- BaLaO5Sb in Pna21, No. 33: r²SCAN crystal density 6.54 g/cm³, formation energy with respect to competing phases 54 meV atom⁻¹, cohesive energy per atom 5.55 eV per atom
- RuIr3 in P63/mmc: r²SCAN rigidity modulus 150 GPa, E 397 GPa
- Ni6Ir in R-3: r²SCAN magnetization M 0.8 Bohr magnetons per atom
- Ge2In3 in R-3m, No. 166: r²SCAN formation energy 0.0 eV per atom
- Al2NbTi2 in P21/m, No. 11: r²SCAN magnetization M 0.0 Bohr magnetons per atom
- AlGeZr6 in C2/m, No. 12: r²SCAN mean atomic volume 21 Å3/atom
- Cr2Ge in C2/m, No. 12: r²SCAN mean atomic volume 15 Å3/atom
- Cr3Ge2Tb13Te12 in P4mm, No. 99: r2SCAN, by a search for non-collinear orders (remark: 4f moments left out) M_tot (noncollinear) 4.03 μB per formula unit
- Gd2O5Sr2 in R3m, No. 160: r²SCAN calculated smallest direct gap 3.18 eV
- Ca2La3Ge5 in P21/c: r²SCAN formation energy -0.8 eV per atom
- LaCoSi2 in R-3m: r²SCAN incompressibility 122 GPa
- Cl10Ga20O34Sr9 in P-3, No. 147: r2SCAN, harmonic lowest Γ-point optical phonon frequency (r2SCAN, negative if imaginary) 18 1/cm, highest optical phonon frequency at the Gamma point calculated with r2SCAN without LO/TO splitting 911 1/cm, ω_min at cell-doubling q-points (r2SCAN, negative if imaginary) -19 1/cm, r2SCAN imaginary soft-mode frequency (most negative value, 0 if none) -19 1/cm, upper limit of the r2SCAN phonon spectrum 911 1/cm
- SrAgAl in Cmcm: r²SCAN mean atomic volume 25 Å3/atom
- copper(I) sulfate (Cu2SO4) in Fddd, No. 70: r2SCAN+rVV10 mean atomic volume 12 Å3/atom
- LaN6NbTa2 in Cm, No. 8: r²SCAN calculated smallest direct gap 1.35 eV
- Al2MnNi3 in P4/mmm, No. 123: r²SCAN (remark: the magnetic order is undecided) magnetization M 0.0 Bohr magnetons per atom